Computed values

Task: estimate the DFT-PBEsol result for AsLuP3Te4Y7 (space group Cm, No. 8) (dopants on nearby sites) (remark: doubtful: the reference from which the result counts may be unsound).
Answer: interaction energy of the pair (negative for attraction) 0.003 eV

Q: What does DFT-HSE06 give for neutral antisite In on the P sublattice (In_P) (next to 3 Al and 1 In) in Al3InP2Sb2 (space group P3m1, No. 156) (32-atom cell, μi = μi(pure element)) (remark: doubtful: it includes the strain energy of another functional's geometry)?
A: The defect formation energy is 3.10 eV.

Task: estimate the MACE-MPA-0 (machine-learned potential) result for InNi3Sc4 (space group C2/m, No. 12).
Answer: volume 17.6 Å³ per atom

Task: estimate the DFT-PBEsol result for In2LaY3 (110) (space group Pmc21, No. 26) (4.7 Å thin film).
Answer: calculated band gap 0.00 eV